DFT results

Crystal; Symmetry; Case; Functional; Superconducting temperature by anisotropic Eliashberg theory in r2SCAN, with any correction for spin-orbit coupling [K]
MgTi4N5; I4/m, no. 87; spin-orbit: if heavy; anisotropic Eliashberg theory in r2SCAN; 2.3
Mg2B2O; R-3m; spin-orbit: if heavy; anisotropic Eliashberg theory in r2SCAN; 34.3
Al3B8; P6/mmm, no. 191; spin-orbit: if heavy; anisotropic Eliashberg theory in r2SCAN; 4.8
ScMo2B4P; P-6m2; spin-orbit: if heavy; anisotropic Eliashberg theory in r2SCAN; 8.4
Mo3B4; Immm; spin-orbit: if heavy; anisotropic Eliashberg theory in r2SCAN; 13.0
Sr2Pd; Pnma, no. 62; -; anisotropic Eliashberg theory in r2SCAN; 0.0
YScZrB6; P6mm, no. 183; spin-orbit: if heavy; anisotropic Eliashberg theory in r2SCAN; 0.1
Ti2AlC MAX phase; P63/mmc, no. 194; -; anisotropic Eliashberg theory in r2SCAN; 0.0